Calculated properties

C₃₀H₁₅IN₉ (space group P1) | r²SCAN+rVV10 | electron m* at 4° relative to the a axis: 3.1 m₀ | electron effective mass at 11° from the normal to the ac plane: 16 m₀
Rh₆Y₂C (space group Fm3̄m) | r2SCAN | elastic stiffness constant C11: 282 GPa | elastic stiffness constant C12: 147 GPa | elastic stiffness constant C44: 102 GPa